Calculated properties

Crystal & Space group & Case & Functional & Remark & Result \\
\hline
Cr₄Cu₂CN & Pmm2 & under uniaxial strain of +1.5% in the [001] direction, other dimensions fixed & PBEsol & doubtful & electronic DOS in a window of about ±0.2 eV centered on the Fermi energy 0.750 states/eV per atom; spin polarisation of the electronic states near the Fermi level -1.32 %; maximum site-projected spin moment 0.887 Bohr magnetons; elastic strain energy 2.858 meV atom⁻¹; longitudinal stress in uniaxial tension (+) or compression (−) 5.568 GPa \\
BaBiF₆ & C2/m & - & LDA & - & electronic DOS in a window of about ±0.2 eV centered on the Fermi energy 0.442 states/eV per atom \\